First-principles data

non-crystalline InGaZnO4, O atom (bonded to 2 Ga and 1 Zn; to 1 In, 2 Ga and 1 Zn without the defect; 2.62 Å from the defect) at an O vacancy (charge 0; the missing O was bonded to 2 Ga and 1 Zn; nearest metals Ga at 2.3 Å, Zn at 2.7 Å, Ga at 3.1 Å, Ga at 3.2 Å and Zn at 3.5 Å) | DFT (r2SCAN) (remark: such values missed their lab check; a learned potential made the glass; includes a lasting rearrangement of the glass) | nuclear quadrupole coupling constant C_Q of ¹⁷O: 5.24 MHz | η_Q: 0.23